First-principles data

Crystal  Space group  Case  Theory  Remark  Static dielectric constant  experiment
Sc4S3O4  Amm2, no. 38  -  DFT-PBEsol  -  27.3  -
Sr3Ca3GeS8  R-3m  -  DFT-PBEsol  doubtful  12.3  -
Ra2LaAsO6  Fm-3m, no. 225  -  DFT-PBEsol  -  22.3  -
InPO4  F-43m  -  DFT-PBEsol  -  4.1  -
BaSr2O3  P-3m1  -  DFT-PBEsol  -  29.9  -
21R-SiC  -  uniaxially strained by +3.6% along [1-100]  DFT-PBEsol  -  10.8  unstrained SiC (cubic): static permittivity 9.72 (298 K, from infrared)
BaSrV2O7  C2, no. 5  -  DFT-PBEsol  -  9.8  -
ordered LiGaSTe0.5Se0.5  C2, no. 5  -  DFT-r2SCAN  -  8.3  -
YInV2O8  I-4  -  DFT-r2SCAN  -  17.9  -
CuGaCl4  I-4  +2% biaxial strain in the (001) plane  DFT-PBEsol  -  5.0  -
SrTeF6  Fm-3m, no. 225  -  DFT-PBEsol  -  5.7  -
ordered Sc0.4In0.2Al0.2Ga0.2N  Cm, no. 8  -  DFT-PBEsol  -  51.0  -